Simulation summary

When the H$_{2}$O$_{2}$-induced oxidation in water of the Zn–S linkage in a Zn(OH)(H$_{2}$O)$_{2}$–SH cluster representing ZnS (1 M etchant, +3 explicit H2O, multi-step oxidation) is calculated with r²SCAN-D4/SMD//B3LYP-D4 (remark: this method missed its lab check; the change with temperature is unreliable; the metal has fewer neighbors than in many solids, so may react far more easily than its film; the metal may hold too few waters; ωB97M-V's barriers on metals are below measured ones), the log10 of the Eyring rate constant per bond (s⁻¹) at 80 °C and 1 M etchant is 2.3.
We ran r²SCAN-D4/SMD//B3LYP-D4 on aqueous-phase scission of the silicon–germanium bond in SiH(GeH$_{3}$)F-GeH$_{3}$ (a molecular model for SiGe) by HF (3 additional explicit H₂O, etchant at 1 mol L⁻¹, associative reaction path) (remark: this method missed its lab check; the change with temperature is unreliable; ωB97M-V's barriers for Ge and SiGe are far above those from measured etch rates) and found that its log10 of the Eyring rate constant per bond (s⁻¹) at 80 °C and 1 M etchant is 1.4.
When the aqueous-phase scission of the Si-O linkage by OH⁻ in the Si(CH$_{3}$)(OH)$_{2}$-OSiH$_{3}$ cluster representing an organosilicate low-κ dielectric (2 additional explicit H₂O, etchant at 1 mol L⁻¹, associative reaction path) is calculated with DLPNO-CCSD(T)/CBS//B3LYP-D4 plus ωB97M-V/SMD solvation (remark: this method missed its lab check; the change with temperature is unreliable), the log10 of the Eyring rate constant per bond (s⁻¹) at 80 °C and 1 M etchant is 4.0.
When HF$_{2}$⁻ attack on a ScCl$_{2}$(H$_{2}$O)-NHSc(OH)$_{2}$(H$_{2}$O) cluster representing ScN with Sc–N bond rupture in aqueous medium (3 additional explicit water molecules, 1 M etchant, pathway in which the metal first binds the incoming group) is calculated with r²SCAN-D4/SMD//B3LYP-D4 (remark: this method missed its lab check; the change with temperature is unreliable; rough, as its top isn't a saddle; the metal has fewer neighbors than in many solids, so may react far more easily than its film; the metal may hold too few waters; ωB97M-V's barriers on metals are below measured ones; forms with a further bridge, which can be much lower, were left out), the log10 of the Eyring rate constant per bond (s⁻¹) at 80 °C and 1 M etchant is 5.3.
We ran LC-ωPBE-D3(BJ)/SMD//B3LYP-D4 on the Si-Si bond of SiF$_{2}$-Si on an edge of an H-terminated ten-atom silicon cluster (a (100) surface model), oxidized by H$_{2}$O$_{2}$ in the presence of NH$_{3}$ in water (extra explicit H2O: 3, etchant: 1 M and preassociated, oxidation: multistep) (remark: this method missed its lab check; the change with temperature is unreliable) and found that its log10(k$_{Eyring}$/s⁻¹) per bond at 80 °C with 1 mol/L pre-associated etchant is 6.1.
When the aqueous cleavage of the Si-O bond of Si(OH)2F-OH by two HF (3 extra explicit H2O, [preassociated etchant] = 1 M, associative mechanism) is calculated with ωB97M-V/C-PCM//B3LYP-D4 (remark: this method missed its lab check; the change with temperature is unreliable), the log10(k$_{Eyring}$/s⁻¹) per bond at 80 °C with 1 mol/L pre-associated etchant is 3.5.
We ran PBE0-D3(BJ)/SMD//B3LYP-D4 on the aqueous cleavage of the Si-B bond of SiH2(OH)-BH3⁻ (a cluster model of boron-doped silicon) by water (helped by H3PO4) (3 further explicit waters, etchant at 1 mol/L, direct path with no adduct) (remark: this method missed its lab check; the change with temperature is unreliable) and found that its log10 of the Eyring rate constant per bond (s⁻¹) at 80 °C and 1 M etchant is 1.7 and its log10 of the Eyring rate constant per bond (s⁻¹) at 160 °C and 1 M etchant is 2.0.
When acid-mediated hydrolysis of the silicon–chlorine bond by aqueous H$_{3}$O⁺ on a halogen-etched silicon surface modeled as a Si(SiH$_{3}$)$_{3}$–Cl cluster (1 further explicit water, etchant at 1 mol/L, direct path with no adduct) is calculated with r²SCAN-D4/SMD//B3LYP-D4 (remark: this method missed its lab check; the change with temperature is unreliable; rough, as its top isn't a saddle; with so few waters the barrier may be far off), the log10 of the Eyring rate constant per bond (s⁻¹) at 80 °C and 1 M etchant is -6.3 and the log10 of the Eyring rate constant per bond (s⁻¹) at 160 °C and 1 M etchant is -4.1.
We ran ωB97M-V/C-PCM//B3LYP-D4 on aqueous-phase scission of the molybdenum–oxygen bond in MoO$_{2}$(OH)-OMoO$_{2}$OH (a molecular model for MoO$_{3}$) by H$_{2}$SO$_{4}$ (pathway with the new ligand coordinating to the metal first, 3 additional explicit waters, preformed etchant complex at 1 mol/L) (remark: this method missed its lab check; the change with temperature is unreliable; the metal has fewer neighbors than in many solids, so may react far more easily than its film; the metal may hold too few waters; ωB97M-V's barriers on metals are below measured ones; forms with a further bridge, which can be much lower, were left out) and found that its log10(k$_{Eyring}$/s⁻¹) per bond at 80 °C with 1 mol/L pre-associated etchant is 5.3 and its log10(k$_{Eyring}$/s⁻¹) per bond at 160 °C with 1 mol/L pre-associated etchant is 6.7.
When OH⁻-induced Si–Si cleavage of SiF$_{3}$-SiH$_{2}$F in water (cluster model for Si) (3 additional explicit H₂O, etchant at 1 mol L⁻¹, associative reaction path) is calculated with DLPNO-CCSD(T)/CBS//B3LYP-D4 plus ωB97M-V/SMD solvation (remark: this method missed its lab check; the change with temperature is unreliable), the log10 of the Eyring rate constant per bond (s⁻¹) at 80 °C and 1 M etchant is 0.6.
We ran PBE0-D3(BJ)/SMD//B3LYP-D4 on the aqueous-phase reaction of H2O with Ge(OH)F$_{2}$-GeH$_{3}$ (Ge cluster model) that breaks the Ge-Ge bond (associative mechanism, in pure water, 3 extra water molecules treated explicitly) (remark: this method missed its lab check; the change with temperature is unreliable; ωB97M-V's barriers for Ge and SiGe are far above those from measured etch rates) and found that its log10(k$_{Eyring}$/s⁻¹) per bond at 80 °C in pure water is -13.7 and its log10(k$_{Eyring}$/s⁻¹) per bond at 160 °C in pure water is -10.4.
When the aqueous Si-Si bond oxidation reaction SiH(SiH$_{3}$)$_{2}$-SiH$_{3}$ + H$_{2}$O$_{2}$ (cluster model of silicon) (1 M etchant, +4 explicit H2O, multi-step oxidation) is calculated with r²SCAN-D4/SMD//B3LYP-D4 (remark: this method missed its lab check; the change with temperature is unreliable), the log10 of the Eyring rate constant per bond (s⁻¹) at 80 °C and 1 M etchant is -2.4.
When the aqueous cleavage of the Si-O bond of Si(OH)3-OC(O)CH3 (a cluster model of deposited SiO2) by water (helped by H3PO4) (3 additional explicit H₂O, etchant at 1 mol L⁻¹, associative reaction path) is calculated with ωB97M-V/C-PCM//B3LYP-D4 (remark: this method missed its lab check; the change with temperature is unreliable), the log10 of the Eyring rate constant per bond (s⁻¹) at 80 °C and 1 M etchant is 3.4 and the log10 of the Eyring rate constant per bond (s⁻¹) at 160 °C and 1 M etchant is 3.0.
We ran ωB97M-V/C-PCM//B3LYP-D4 on hydrolytic Si–O bond scission by H$_{3}$O⁺ in aqueous acid for silicon oxynitride modeled as the Si(NH$_{2}$)(OH)$_{2}$-OSiH$_{3}$ cluster (3 additional explicit H₂O, etchant at 1 mol L⁻¹, associative reaction path) (remark: this method missed its lab check; probably overstates the barrier, as another protonated group would leave first) and found that its log10 of the Eyring rate constant per bond (s⁻¹) at 25 °C and 1 M etchant is 7.7.
We ran LC-ωPBE-D3(BJ)/SMD//B3LYP-D4 on acid hydrolysis of the Si–Ge bond in the SiGe cluster model SiH(GeH$_{3}$)$_{2}$-GeH$_{3}$ by aqueous H$_{3}$O⁺ (3 extra explicit H2O, [etchant] = 1 M, direct route, no adduct) (remark: this method missed its lab check; the change with temperature is unreliable; probably too high, as the hydronium must stay beside the bond; ωB97M-V's barriers for Ge and SiGe are far above those from measured etch rates) and found that its log10 of the Eyring rate constant per bond (s⁻¹) at 80 °C and 1 M etchant is -16.0 and its log10 of the Eyring rate constant per bond (s⁻¹) at 160 °C and 1 M etchant is -12.5.
When acid hydrolysis of the Si–O bond in the SiO$_{2}$ cluster model SiF$_{3}$-OSiH$_{3}$ by aqueous H$_{3}$O⁺ (4 additional explicit H₂O, etchant at 1 mol L⁻¹, associative reaction path) is calculated with LC-ωPBE-D3(BJ)/SMD//B3LYP-D4 (remark: this method missed its lab check; the change with temperature is unreliable; probably too high, as the hydronium must stay beside the bond), the log10 of the Eyring rate constant per bond (s⁻¹) at 80 °C and 1 M etchant is 3.4 and the log10 of the Eyring rate constant per bond (s⁻¹) at 160 °C and 1 M etchant is 3.4.
We ran LC-ωPBE-D3(BJ)/SMD//B3LYP-D4 on the aqueous cleavage of the Ta-O bond of TaO(OH)2-OTaO(OH)2 (a cluster model of Ta2O5) by HF2⁻ (3 further explicit waters, etchant at 1 mol/L, a path on which the metal first binds the new group) (remark: this method missed its lab check; the change with temperature is unreliable; the metal has fewer neighbors than in many solids, so may react far more easily than its film; the metal may hold too few waters; ωB97M-V's barriers on metals are below measured ones; forms with a further bridge, which can be much lower, were left out) and found that its log10 of the Eyring rate constant per bond (s⁻¹) at 80 °C and 1 M etchant is 2.7.